Calculated properties

r²SCAN gives the 14 Zn atoms in amorphous mixed oxide of indium, gallium and zinc in the atomic proportions 2:2:1 (sample 4, generated by quenching, no defect introduced) (remark: not checked against measurements; a learned potential made the glass) an initial-state Zn 1s XPS shift (std. dev. over atoms) of 0.24 eV, a most negative Zn 1s core-level binding-energy shift from the average (initial-state approximation) of -0.39 eV and a maximum initial-state Zn 1s CLS (site BE minus the atoms' mean BE) of 0.36 eV.
LAK on r²SCAN geometries gives an In atom (bonded to 6 O at 2.08 to 2.32 Å) in amorphous mixed oxide of indium, gallium and zinc in the atomic proportions 2:1:3 (sample 2, generated by quenching, no defect introduced) (remark: such values missed their lab check, which had only other elements; a learned potential made the glass) an indium-115 quadrupolar coupling C_Q of 192 MHz.
HSE06 on r²SCAN geometries predicts that an O atom (bonded to 1 In and 3 Zn; 3.34 Å from the defect) at an O vacancy holding two H (charge +2; as one H on metal and a hydroxyl; the missing O was bonded to 2 In, 1 Ga and 1 Zn; nearest metals Ga at 1.7 Å, In at 2.2 Å, Zn at 2.6 Å, In at 2.7 Å and Ga at 3.7 Å) in amorphous mixed oxide of indium, gallium and zinc in the atomic proportions 1:3:2 (remark: such values missed their lab check; a learned potential made the glass) has a C_Q(¹⁷O) of -2.99 MHz.
r²SCAN gives P at the Ir/TiN coincidence phase boundary with (111) planes facing each other and N-terminated TiN (one impurity atom per 1.02 nm², near-coincidence match of 16:13 surface cells, in-plane rotation 13.9°, misfit accommodated by straining TiN 0.8% and 0.8%) (remark: this method missed its lab check; an idealized interface, with no sites tried inside the TiN) a Rice-Wang strengthening energy per solute atom (positive = strengthening, negative = embrittling), solute remaining on the Ir surface of -0.34 eV and an areal change in interface separation energy caused by the solute, solute left on the Ir surface of -0.05 J/m2.
rev-vdW-DF2 predicts that Al(CH3)2I(ads) → Al(CH3)2(ads) + I(ads) on Al-terminated Al3Ti(110) (remark: this method missed its lab check; no saddle, as the path falls straight to the products; further bonds break past the saddle; the top lies below the separated reactants or products) has an E_max of the proposed path vs. gas-phase reactant of -1.36 eV.
scalar-relativistic CCSD(T) predicts that an isolated pair of neutral Cr and I atoms (lowest electronic state found, head-on collision, by centre-of-mass energy) (remark: not checked against measurements) has an internuclear separation at closest approach for E = 1000 eV of 0.617 angstrom.
r²SCAN + spin-orbit coupling + Boltzmann transport with a constant mean free path gives PdBe5 in F-43m (r2SCAN structure) (remark: the same calculation in r2SCAN missed its lab check) an apparent carrier concentration from the magnitude of the mean Hall coefficient at 295 K of 0.828 ×10²² cm⁻³ and a Hall mobility per nm of mean free path at 295 K of 3.06 cm² V⁻¹ s⁻¹.
rev-vdW-DF2 predicts that AlCl3 on clean C54-TiSi2(001) (molecular adsorption, coverage 0.64 nm⁻²) (remark: the thin slab distorts; the surface is metastable, as it has a lower form; at best metastable, as a reacted form is lower in r2SCAN+rVV10; a bond of the surface opens) has a shortest Cl_ads–Ti_surf bond distance of 2.47 angstrom.
LAK on r²SCAN geometries predicts that an In atom (bonded to 6 O at 2.09 to 2.41 Å) in amorphous In-Ga-Zn oxide (In:Ga:Zn = 3:1:1) (defect-free, quenched sample 2) (remark: such values missed their lab check, which had only other elements; a learned potential made the glass; the sign means little, as η is near 1) has an indium-115 quadrupolar coupling C_Q of 179 MHz.
RPBE//rev-vdW-DF2 gives the reaction Rh(acac)(cod)* → Rh(cyclo[CH2CH2CHCHCH2CHCHCH])(acac)* + H* on Rh(111) precovered with 3.8 NH per nm² (1.57 nm² cell, acac: acetylacetonate, cod: 1,5-cyclooctadiene) a transition-state destabilisation relative to the clean surface, both energies referenced to the gas (positive = less stable) of 1.16 eV.
rev-vdW-DF2 gives SiN(CH3)2 adsorbed on tetragonal MoSi2(110) with mixed Mo/Si termination a net adsorbate charge (Bader partitioning of the electron density) of -0.12 e, an adsorption-induced work function shift Δφ for a surface area of 1.25 nm² per adsorbate of -0.40 eV and a highest adsorbate normal-mode frequency (harmonic approximation) of 2994 cm-1.
r²SCAN gives m-HfO2 (201) twin boundary (remark: not checked against measurements) a grain-boundary energy, γGB of 1.591 J/m2 and a boundary excess volume Vxs per unit area of 0.43 angstrom.